Simulation summary

Si2CSn (Ama2) by WC → calculated energy gap 0.00 eV
monoclinic TiWSSe$_{3}$ (C2/m, no. 12), at 2 GPa by rev-vdW-DF2 → mean density of states in a window of roughly ±0.4 eV centred on E$_{F}$ 0.616 states/eV per atom
rhombohedral NdGdO$_{2}$ (R$\bar{3}$m, no. 166) by SevenNet-0 (machine-learned potential) → bulk modulus 107 GPa
tetragonal Rb$_{2}$SbSeCl$_{5}$ (I4mm, no. 107), +1.12% shear strain between [110] and [001] by HSE06 → calculated E$_{g}$^dir 1.183 eV, ΔE vs. the undeformed cell 0.084 meV per atom, shear component of the stress tensor 0.072 GPa
orthorhombic Pb$_{2}$SrTe$_{3}$ (Immm, no. 71), on the lattice of SrSn2Te3 by r²SCAN → calculated energy gap 1.54 eV
tetragonal FeCuCaGe$_{2}$ (I$\bar{4}$m2, no. 119), +2.4% biaxial strain in the (001) plane, other dimensions held by PBEsol+DMFT (remark: not the ground state) → calculated energy gap 0.00 eV
orthorhombic ScAg$_{2}$AsSe$_{4}$ (Imma, no. 74) by N12 → formation energy -0.46 eV atom⁻¹
tetragonal CuCoTi$_{2}$ (I4/mmm, no. 139) by PBEsol → average volume per atom 13.3 A^3/atom